Simulation summary

tetragonal TiPbO3 (No. 99), W_Ti by DFT-HSE06 (remark: a less sure level) => PL FWHM (300 K, hole capture, initial charge +1) 0.66 eV
bixbyite In2O3 (Ia-3), N on O's site by DFT-HSE06 (remark: not checked against measurements) => PL FWHM (300 K, hole capture, initial charge -1) 0.57 eV
4H-SiC, K_C, substitutional site 2b, coordination number 4 with Si ligands, mean bond length at the site 1.88 Å by DD-RSH-CAM (remark: a lower state may be missing) => emission FWHM at 300 K for electron capture in charge state +2 0.33 eV
zinc-blende AlAs, Ti_i by DFT-HSE06 (remark: a lower state may be missing; this method missed its lab check on levels) => emission FWHM at 300 K for electron capture in charge state +2 0.23 eV
alpha-Al2O3 (No. 167), K_Al by DD-RSH-CAM (remark: a charge may not be stable) => emission FWHM at 300 K for electron capture in charge state -1 0.94 eV
Al7GaN8 (No. 8), C_Ga, chemically ordered alloy by DD-RSH-CAM (remark: a charge may not be stable; this method missed its lab check on levels) => PL FWHM (300 K, hole capture, initial charge 0) 0.83 eV
BN (F-43m), Na on B's site by DFT-HSE06 => emission FWHM at 300 K for electron capture in charge state -1 0.66 eV
B-Nb2O5 (C2/c), interstitial H by DFT-HSE06 (remark: a lower state may be missing; not checked against measurements) => PL FWHM (300 K, hole capture, initial charge 0) 0.64 eV
3R-MoS2 (R3m), C on S's site, on the 3a site with 3 Mo neighbours at a mean 2.40 Å by DFT-HSE06 => emission FWHM at 300 K for electron capture in charge state 0 0.27 eV
wurtzite GaN (P63mc), Ti on Ga's site by DD-RSH-CAM (remark: this method missed its lab check on levels) => PL FWHM (300 K, hole capture, initial charge 0) 0.60 eV
o-HfO2 (No. 29), Nb_Hf by DD-RSH-CAM (remark: this method missed its lab check on levels) => PL FWHM (300 K, hole capture, initial charge 0) 0.70 eV
tetragonal perovskite TiBaO3, La_Ti by DFT-HSE06 (remark: the perfect host is probably unstable at 0 K; not checked against measurements) => emission FWHM at 300 K for electron capture in charge state 0 0.71 eV
wurtzite BeO, Mo_i by DD-RSH-CAM (remark: a lower state may be missing; this method missed its lab check on levels) => PL FWHM (300 K, hole capture, initial charge +1) 0.96 eV
AlIn3As4 (No. 215), Na_In, chemically ordered alloy by DD-RSH-CAM (remark: may be too deep; a charge may not be stable) => emission FWHM at 300 K for electron capture in charge state -1 0.27 eV
cubic Y2O3 (No. 206), Si_i by DD-RSH-CAM (remark: a lower state may be missing; a charge may not be stable; this method missed its lab check on levels) => PL FWHM (300 K, hole capture, initial charge +3) 0.65 eV
B-Ta2O5, Pt_Ta by DD-RSH-CAM => emission FWHM at 300 K for electron capture in charge state 0 0.74 eV
CaF2 (No. 225), Na_i by DD-RSH-CAM (remark: a lower state may be missing; the carriers may be the host's own; this method missed its lab check on levels) => PL FWHM (300 K, hole capture, initial charge 0) 0.79 eV
2H-WSe2, Si_Se by DD-RSH-CAM => emission FWHM at 300 K for electron capture in charge state 0 0.29 eV
zinc-blende ZnTe, Sb_Zn by DFT-HSE06 => PL FWHM (300 K, hole capture, initial charge 0) 0.36 eV
diamond cubic Si (Fd-3m), Fe on Si's site by DD-RSH-CAM (remark: this method missed its lab check on levels) => PL FWHM (300 K, hole capture, initial charge -1) 0.19 eV
rutile SnO2 (No. 136), Mn_Sn by DD-RSH-CAM (remark: this method missed its lab check on levels) => PL FWHM (300 K, hole capture, initial charge -1) 0.64 eV
HfZrO4 (Cmmm), interstitial Ta by DFT-HSE06 (remark: a lower state may be missing; an unsure finite-size correction; a charge may not be stable; this method missed its lab check on levels) => PL FWHM (300 K, hole capture, initial charge +4) 0.71 eV
Al7InN8 (No. 8), P_i, chemically ordered alloy by DFT-HSE06 (remark: a lower state may be missing; this method missed its lab check on levels) => emission FWHM at 300 K for electron capture in charge state +1 0.61 eV
anatase TiO2 (I41/amd), interstitial K by DD-RSH-CAM (remark: a lower state may be missing; this method missed its lab check on levels) => PL FWHM (300 K, hole capture, initial charge 0) 0.73 eV